DFT-r2SCAN gives the (11-20) surface of Tl3BaCdTa3O14 in R-3m (remark: a learned potential puts a cut that couldn't be used 0.09 J/m² lower) a semi-local DFT ionization potential (IP) of 6.83 eV and an electron affinity (semilocal DFT) of 5.47 eV.